Calculated properties

Measurements on ZnSe (phase not stated) find a hole mass of 0.6 m_e (300 K, zincblende and wurtzite not distinguished). With LDA, we obtain for ZnSe in R-3m a harmonic mean of the directional hole effective masses of 0.344 m_e. Calculations on the Hf$_\text{Ti}$ defect (site 1 of 2) in titanium trialuminide in I4/mmm (Hf doping level: 25%) with vdW-DF2 yield a mean density of states in a window of roughly ±0.4 eV centred on E$_{F}$ of 0.392 states/eV per atom. With r2SCAN, we obtain for ZnAuHf$_{4}$N$_{2}$ in P$\bar{6}$m2 a mean density of states in a window of roughly ±0.2 eV centred on E$_{F}$ of 0.418 states/eV per atom. With r2SCAN, we obtain for the Y$_\text{Ag}$ defect in delafossite silver indium oxide in R$\bar{3}$m (1 of 16 replaced) an average nearest-neighbor distance at the 2-coordinate dopant site of 2.202 angstrom and a relative change in volume per atom of 0.187 %.